Simulation summary

| Formula | System | Theory | Remark | Result |
|---|---|---|---|---|
| splitting of an adsorbed CCCC molecule into 2 C2 adspecies on Ru(0001) | - | harmonic transition-state theory on r²SCAN+rVV10//rev-vdW-DF2 | the same calculation in rev-vdW-DF2 missed its lab check on barriers; the barrier may be too low, as DFT didn't follow the whole path | log10 of the forward rate coefficient in s⁻¹ at 200 °C 0.0; log10 of the forward rate coefficient in s⁻¹ at 300 °C 2.2; log10 of the forward rate coefficient in s⁻¹ at 400 °C 3.8; common logarithm of the rate constant of the back reaction in s⁻¹ per site, at 300 °C and unit coverages -0.8 |
| TaHCl4* + H* -> TaCl4* + H2* step on the Al-terminated Al3Ta(110) slab | - | harmonic transition-state theory on RPBE//rev-vdW-DF2 | a lower minimum lies just before the saddle | log₁₀(k_1/s⁻¹), forward step, per site with θ = 1 for each adsorbed reactant, T = 200 °C 3.1; log₁₀(k_1/s⁻¹), forward step, per site with θ = 1 for each adsorbed reactant, T = 300 °C 5.0; log₁₀(k_1/s⁻¹), forward step, per site with θ = 1 for each adsorbed reactant, T = 400 °C 6.3 |
| conversion of TaNF4* + H* to TaNF3* + HF* on the N termination of ε-TaN(10-11) | - | harmonic transition-state theory on rev-vdW-DF2 | this method missed its lab check on barriers; a lower path, on which other bonds change too, may exist; a much lower path may exist; a reactant or product has no intact minimum | log₁₀(k_1/s⁻¹), forward step, per site with θ = 1 for each adsorbed reactant, T = 200 °C -12.6; log₁₀(k_1/s⁻¹), forward step, per site with θ = 1 for each adsorbed reactant, T = 300 °C -8.1; log₁₀(k_1/s⁻¹), forward step, per site with θ = 1 for each adsorbed reactant, T = 400 °C -4.8 |
| the reaction Ti(N(CH3)2)(Cp)* → Ti(Cp)* + N(CH3)2* on Al-terminated Al3Ti(110) | - | harmonic transition-state theory on RPBE//rev-vdW-DF2 | the program warned about an electronic state | log10 of the forward rate coefficient in s⁻¹ at 200 °C 5.9; log10 of the forward rate coefficient in s⁻¹ at 300 °C 7.2; log10 of the forward rate coefficient in s⁻¹ at 400 °C 8.1; common logarithm of the rate constant of the back reaction in s⁻¹ per site, at 300 °C and unit coverages 3.6 |
| SiClN(CH3)2(ads) → N(CH3)2(ads) + SiCl(ads) on RhSi(011) with Si termination, MnP structure type, axes b < a < c | - | harmonic transition-state theory on optB88-vdW//rev-vdW-DF2 | the same calculation in rev-vdW-DF2 missed its lab check on barriers | log10 of the forward rate coefficient in s⁻¹ at 200 °C 7.4; log10 of the forward rate coefficient in s⁻¹ at 300 °C 8.5; log10 of the forward rate coefficient in s⁻¹ at 400 °C 9.3 |
| the reaction AlH3* + ScI3* → AlH3I* + ScI2* on Al/Sc-terminated Al3Sc(111) | - | harmonic transition-state theory on rev-vdW-DF2 | this method missed its lab check on barriers; the barrier may be too low, as DFT didn't follow the whole path | log₁₀(k_1/s⁻¹), forward step, per site with θ = 1 for each adsorbed reactant, T = 200 °C -2.9; log₁₀(k_1/s⁻¹), forward step, per site with θ = 1 for each adsorbed reactant, T = 300 °C -0.3; log₁₀(k_1/s⁻¹), forward step, per site with θ = 1 for each adsorbed reactant, T = 400 °C 1.5 |
| reaction H2O* + O* → 2 OH* on Si-terminated PtSi(011) (axes b < a < c) | - | harmonic transition-state theory on RPBE//rev-vdW-DF2 | the surface itself rearranges | log₁₀(k_1/s⁻¹), forward step, per site with θ = 1 for each adsorbed reactant, T = 200 °C 12.8; log₁₀(k_1/s⁻¹), forward step, per site with θ = 1 for each adsorbed reactant, T = 300 °C 12.8; log₁₀(k_1/s⁻¹), forward step, per site with θ = 1 for each adsorbed reactant, T = 400 °C 12.7 |
| *CH3C(CH2)CH3 → *CH3C(CH2)CH2 + *H on theta-CuAl2(001) (Al-terminated) | - | harmonic transition-state theory on rev-vdW-DF2 | this method missed its lab check on barriers | log10 of the forward rate coefficient in s⁻¹ at 200 °C 2.7; log10 of the forward rate coefficient in s⁻¹ at 300 °C 4.7; log10 of the forward rate coefficient in s⁻¹ at 400 °C 6.1; common logarithm of the rate constant of the back reaction in s⁻¹ per site, at 300 °C and unit coverages 5.4; log10 of the reactive sticking coefficient at 300 °C -4.6 |
| CH3NH2* → CH2NH2* + H* step on the Si-terminated IrSi(011) slab (axes b < a < c) | - | harmonic transition-state theory on r²SCAN+rVV10//rev-vdW-DF2 | the same calculation in rev-vdW-DF2 missed its lab check on barriers | log10 of the forward rate coefficient in s⁻¹ at 200 °C -4.2; log10 of the forward rate coefficient in s⁻¹ at 300 °C -1.4; log10 of the forward rate coefficient in s⁻¹ at 400 °C 0.6; common logarithm of the rate constant of the back reaction in s⁻¹ per site, at 300 °C and unit coverages 0.9; log10 of the reactive sticking coefficient at 300 °C -2.9 |
| the reaction CH3CO* → CH3C* + O* on W(110) | - | harmonic transition-state theory on optB88-vdW//rev-vdW-DF2 | the same calculation in rev-vdW-DF2 missed its lab check on barriers | log10 of the forward rate coefficient in s⁻¹ at 200 °C 12.1; log10 of the forward rate coefficient in s⁻¹ at 300 °C 12.3; log10 of the forward rate coefficient in s⁻¹ at 400 °C 12.4; common logarithm of the rate constant of the back reaction in s⁻¹ per site, at 300 °C and unit coverages -4.5 |
| step in which adsorbed AlH(CH3)2Cl and adsorbed RhCl2 react to give adsorbed Al(CH3)2Cl and adsorbed RhHCl2 on Al/Rh-terminated RhAl(110) | - | harmonic transition-state theory on rev-vdW-DF2 | this method missed its lab check on barriers; a bond is so stretched that an adsorbate may be little more than its pieces; close to its periodic image, so may depend on the cell's size; only an estimate, as no saddle converged; further bonds break past the saddle | log₁₀(k_1/s⁻¹), forward step, per site with θ = 1 for each adsorbed reactant, T = 200 °C 5.5; log₁₀(k_1/s⁻¹), forward step, per site with θ = 1 for each adsorbed reactant, T = 300 °C 6.9; log₁₀(k_1/s⁻¹), forward step, per site with θ = 1 for each adsorbed reactant, T = 400 °C 7.8 |
| the reaction H2O* → OH* + H* on Mo(110) | - | harmonic transition-state theory on rev-vdW-DF2 | this method missed its lab check on barriers | log10 of the forward rate coefficient in s⁻¹ at 200 °C 9.9; log10 of the forward rate coefficient in s⁻¹ at 300 °C 10.3; log10 of the forward rate coefficient in s⁻¹ at 400 °C 10.5; common logarithm of the rate constant of the back reaction in s⁻¹ per site, at 300 °C and unit coverages -1.9; log10 of the reactive sticking coefficient at 300 °C -0.1 |
| reaction AlH(acac)* → AlH* + acac* on Al-terminated RuAl(100) | acac: acetylacetonate | harmonic transition-state theory on r²SCAN+rVV10//rev-vdW-DF2 | the same calculation in rev-vdW-DF2 missed its lab check on barriers; an earlier saddle may be higher; the saddle is mainly another motion than the bond's breaking | log10 of the forward rate coefficient in s⁻¹ at 200 °C -4.5; log10 of the forward rate coefficient in s⁻¹ at 300 °C -1.1; log10 of the forward rate coefficient in s⁻¹ at 400 °C 1.2; common logarithm of the rate constant of the back reaction in s⁻¹ per site, at 300 °C and unit coverages 12.8 |
| the reaction Ir(CH2CHCH2)(CO)3* + H* → Ir(CO)3* + CH3CHCH2* on Al/Ir-terminated IrAl(110) | - | harmonic transition-state theory on rev-vdW-DF2 | this method missed its lab check on barriers; only an estimate, as no saddle converged | log₁₀(k_1/s⁻¹), forward step, per site with θ = 1 for each adsorbed reactant, T = 200 °C 5.9; log₁₀(k_1/s⁻¹), forward step, per site with θ = 1 for each adsorbed reactant, T = 300 °C 7.2; log₁₀(k_1/s⁻¹), forward step, per site with θ = 1 for each adsorbed reactant, T = 400 °C 8.2; common logarithm of the rate constant of the back reaction in s⁻¹ per site, at 300 °C and unit coverages 5.6 |
| reaction Ir(cod)(Cp)* + O* → Ir(cod)* + cyclo[CH(O)CHCHCHCH]* on Ir(111) | cod: 1,5-cyclooctadiene | harmonic transition-state theory on optB88-vdW//rev-vdW-DF2 | the same calculation in rev-vdW-DF2 missed its lab check on barriers; the path may rise further; only an estimate, as no saddle converged | log₁₀(k_1/s⁻¹), forward step, per site with θ = 1 for each adsorbed reactant, T = 200 °C -0.4; log₁₀(k_1/s⁻¹), forward step, per site with θ = 1 for each adsorbed reactant, T = 300 °C 2.0; log₁₀(k_1/s⁻¹), forward step, per site with θ = 1 for each adsorbed reactant, T = 400 °C 3.7; common logarithm of the rate constant of the back reaction in s⁻¹ per site, at 300 °C and unit coverages -17.6 |
| reaction TiCpCl* → Ti(Cp)* + Cl* on N/Ti-terminated TiN(100) | - | harmonic transition-state theory on r²SCAN+rVV10//rev-vdW-DF2 | the same calculation in rev-vdW-DF2 missed its lab check on barriers | log10 of the forward rate coefficient in s⁻¹ at 200 °C -1.6; log10 of the forward rate coefficient in s⁻¹ at 300 °C 1.0; log10 of the forward rate coefficient in s⁻¹ at 400 °C 2.8; common logarithm of the rate constant of the back reaction in s⁻¹ per site, at 300 °C and unit coverages 9.9 |
| the reaction SiCl3I* → SiCl2I* + Cl* on Si-terminated HfSi(210) (axes b < c < a) | - | harmonic transition-state theory on optB88-vdW//rev-vdW-DF2 | the same calculation in rev-vdW-DF2 missed its lab check on barriers; an adsorbate has partly split; it probably has a faster way to split; no saddle was found on the path | log10 of the forward rate coefficient in s⁻¹ at 200 °C 13.0; log10 of the forward rate coefficient in s⁻¹ at 300 °C 13.1; log10 of the forward rate coefficient in s⁻¹ at 400 °C 13.1 |
| splitting of chemisorbed SiFN(CH3)2 into adsorbed SiN(CH3)2 and a fluorine adatom on Si-terminated NiSi2(111) | - | harmonic transition-state theory on rev-vdW-DF2 | this method missed its lab check on barriers | log10 of the forward rate coefficient in s⁻¹ at 200 °C 4.0; log10 of the forward rate coefficient in s⁻¹ at 300 °C 5.8; log10 of the forward rate coefficient in s⁻¹ at 400 °C 7.1; common logarithm of the rate constant of the back reaction in s⁻¹ per site, at 300 °C and unit coverages 4.1 |
| the reaction CHOH* → COH* + H* on Rh(111) | - | harmonic transition-state theory on optB88-vdW//rev-vdW-DF2 | the same calculation in rev-vdW-DF2 missed its lab check on barriers | log10 of the forward rate coefficient in s⁻¹ at 200 °C 12.2; log10 of the forward rate coefficient in s⁻¹ at 300 °C 12.3; log10 of the forward rate coefficient in s⁻¹ at 400 °C 12.3; common logarithm of the rate constant of the back reaction in s⁻¹ per site, at 300 °C and unit coverages 4.3 |
| the reaction SiClF3* → SiF3* + Cl* on Si-terminated C49-TiSi2(021) (axes a < c < b) | - | harmonic transition-state theory on r²SCAN+rVV10//rev-vdW-DF2 | the same calculation in rev-vdW-DF2 missed its lab check on barriers; the saddle is mainly another motion than the bond's breaking | log10 of the forward rate coefficient in s⁻¹ at 200 °C 7.6; log10 of the forward rate coefficient in s⁻¹ at 300 °C 8.3; log10 of the forward rate coefficient in s⁻¹ at 400 °C 8.9; common logarithm of the rate constant of the back reaction in s⁻¹ per site, at 300 °C and unit coverages -1.4; log10 of the reactive sticking coefficient at 300 °C -5.3 |
| reaction Al(N(CH3)2)3F* → Al(N(CH3)2)2F* + N(CH3)2* on Al-terminated γ-TiAl(110) | - | harmonic transition-state theory on rev-vdW-DF2 | this method missed its lab check on barriers | log10 of the forward rate coefficient in s⁻¹ at 200 °C 7.9; log10 of the forward rate coefficient in s⁻¹ at 300 °C 8.8; log10 of the forward rate coefficient in s⁻¹ at 400 °C 9.5; common logarithm of the rate constant of the back reaction in s⁻¹ per site, at 300 °C and unit coverages 2.5 |
| dissociation step *CHCHC → *C2H2 + *C on the (111) facet of Pt | - | harmonic transition-state theory on RPBE//rev-vdW-DF2 | - | log10 of the forward rate coefficient in s⁻¹ at 200 °C 0.0; log10 of the forward rate coefficient in s⁻¹ at 300 °C 2.3; log10 of the forward rate coefficient in s⁻¹ at 400 °C 4.0; common logarithm of the rate constant of the back reaction in s⁻¹ per site, at 300 °C and unit coverages 1.5 |
| cyclo[CCCHCHCH]* to CCHCHCHC* over Si-terminated Mo3Si(110) | - | harmonic transition-state theory on RPBE//rev-vdW-DF2 | - | log10 of the forward rate coefficient in s⁻¹ at 200 °C 1.9; log10 of the forward rate coefficient in s⁻¹ at 300 °C 3.8; log10 of the forward rate coefficient in s⁻¹ at 400 °C 5.2; decadic logarithm of the backward rate coefficient in s⁻¹ at 300 °C 6.7 |
| the reaction HfBr3* → HfBr2* + Br* on Hf/N-terminated HfN(100) | - | harmonic transition-state theory on r²SCAN+rVV10//rev-vdW-DF2 | the same calculation in rev-vdW-DF2 missed its lab check on barriers; the program warned about an electronic state | log10 of the forward rate coefficient in s⁻¹ at 200 °C 8.7; log10 of the forward rate coefficient in s⁻¹ at 300 °C 9.4; log10 of the forward rate coefficient in s⁻¹ at 400 °C 9.8; common logarithm of the rate constant of the back reaction in s⁻¹ per site, at 300 °C and unit coverages 7.8 |
| carbon-depositing step CNH* → NH* + C* on mixed aluminum/cobalt-terminated CoAl(110) | - | harmonic transition-state theory on RPBE//rev-vdW-DF2 | - | log10 of the forward rate coefficient in s⁻¹ at 200 °C -3.3; log10 of the forward rate coefficient in s⁻¹ at 300 °C -0.6; log10 of the forward rate coefficient in s⁻¹ at 400 °C 1.2; common logarithm of the rate constant of the back reaction in s⁻¹ per site, at 300 °C and unit coverages 0.4 |
| the reaction HMe-amd* → Me-amd* + H* on Ni(111) | HMe-amd: N,N'-dimethylacetamidine, Me-amd: N,N'-dimethylacetamidinate | harmonic transition-state theory on rev-vdW-DF2 | this method missed its lab check on barriers | log10 of the forward rate coefficient in s⁻¹ at 200 °C 9.8; log10 of the forward rate coefficient in s⁻¹ at 300 °C 10.7; log10 of the forward rate coefficient in s⁻¹ at 400 °C 11.3; common logarithm of the rate constant of the back reaction in s⁻¹ per site, at 300 °C and unit coverages 6.0; log10 of the reactive sticking coefficient at 300 °C 0.0 |
| RuCl2(CO)* → RuCl2* + CO* step on ruthenium/silicon-terminated CsCl-type RuSi(110) | - | harmonic transition-state theory on optB88-vdW//rev-vdW-DF2 | the same calculation in rev-vdW-DF2 missed its lab check on barriers | log10 of the forward rate coefficient in s⁻¹ at 200 °C 2.3; log10 of the forward rate coefficient in s⁻¹ at 300 °C 4.1; log10 of the forward rate coefficient in s⁻¹ at 400 °C 5.4; common logarithm of the rate constant of the back reaction in s⁻¹ per site, at 300 °C and unit coverages 2.3 |
| the reaction Nb(CH3)2* → Nb(CH3)* + CH3* on Si-terminated NbSi2(10-12) | - | harmonic transition-state theory on rev-vdW-DF2 | this method missed its lab check on barriers; a bond is so stretched that an adsorbate may be little more than its pieces | log10 of the forward rate coefficient in s⁻¹ at 200 °C 12.0; log10 of the forward rate coefficient in s⁻¹ at 300 °C 12.3; log10 of the forward rate coefficient in s⁻¹ at 400 °C 12.4 |
| reaction Al(CH3)3* → Al(CH3)2* + CH3* on Al/Ni-terminated NiAl(110) precovered with 7.5 CH3 per nm² | periodic surface cell of 0.94 square nanometres | harmonic transition-state theory on r²SCAN+rVV10//rev-vdW-DF2 | the same calculation in rev-vdW-DF2 missed its lab check on clean surfaces' barriers; the barrier may be too high, as the path starts above the reactants' lowest state; the saddle has no imaginary mode on a rigid slab; may be too fast, as any rise to the separated fragments isn't counted | log10 of the forward rate coefficient in s⁻¹ at 200 °C -1.7; log10 of the forward rate coefficient in s⁻¹ at 300 °C 0.3; log10 of the forward rate coefficient in s⁻¹ at 400 °C 1.6; decadic logarithm of the reactive sticking coefficient at 300 °C in the absence of blocking by the layer -11.3 |
| CH3CH2CH2CH* → CH3CH2CH2C* + H* on the Si-terminated tetragonal WSi2(112) surface | - | harmonic transition-state theory on RPBE//rev-vdW-DF2 | - | log10 of the forward rate coefficient in s⁻¹ at 200 °C 5.8; log10 of the forward rate coefficient in s⁻¹ at 300 °C 7.1; log10 of the forward rate coefficient in s⁻¹ at 400 °C 8.1; common logarithm of the rate constant of the back reaction in s⁻¹ per site, at 300 °C and unit coverages 4.3 |
| MoO(NH)Cl4* decomposition to MoO(NH)Cl3* + Cl* over Mo/N-terminated β-Mo2N(001) | - | harmonic transition-state theory on r²SCAN+rVV10//rev-vdW-DF2 | the same calculation in rev-vdW-DF2 missed its lab check on barriers | log10 of the forward rate coefficient in s⁻¹ at 200 °C 12.3; log10 of the forward rate coefficient in s⁻¹ at 300 °C 12.3; log10 of the forward rate coefficient in s⁻¹ at 400 °C 12.4; common logarithm of the rate constant of the back reaction in s⁻¹ per site, at 300 °C and unit coverages -10.6 |
| CH2* → CH* + H* step on the Ni-terminated δ-Ni2Si(100) slab (axes b < a < c) | - | harmonic transition-state theory on RPBE//rev-vdW-DF2 | - | log10 of the forward rate coefficient in s⁻¹ at 200 °C 4.2; log10 of the forward rate coefficient in s⁻¹ at 300 °C 5.7; log10 of the forward rate coefficient in s⁻¹ at 400 °C 6.9; common logarithm of the rate constant of the back reaction in s⁻¹ per site, at 300 °C and unit coverages 8.7 |